Calculated properties

Within DFT-r2SCAN, spinel HgCr2S4 is found to have a maximum atom-resolved spin moment of 3.031 μB. Experimentally, it has an ordered moment of 2.71 μB (for Cr, 4.2 K).
GeSi2N4 in P21/m (uniaxial strain ε = +0.5% along [001]) was studied in GFN1-xTB (tight binding), where its electron effective mass m* equals 0.95 m_0.
An atomically thin sheet of ScAsSe2Te was studied in SevenNet-0 (machine-learned potential) (remark: without LO-TO splitting), where its maximum zone-center phonon frequency (no LO-TO splitting) equals 246 cm-1.
B2NP in P-6m2 (external pressure of 4 GPa) was studied in PBE+D3, where its electron effective mass m* equals 0.09 m_0.
Within DFT (LDA), VCuCl2F in P2/m (remark: not the ground state; doubtful: it includes the strain energy of another functional's geometry) is found to have an E_f of -1.11 eV atom⁻¹.
Within PBEsol+D3, CdZnTe2 in P3m1 ((0001) biaxial strain, ε = +1.5%) is found to have a cell volume per atom of 30.4 Å3/atom.
InGaAl2P4 in Pm (+6.75% [001]/[100] shear strain) was studied in DFT (LDA), where its strain-induced change in total energy equals 10.60 meV per atom and its τ_shear equals 2.374 GPa.
Cu4SiCO6 in C2 (external pressure of 4 GPa) was studied in HSE03, where its calculated E_g^dir equals 2.790 eV.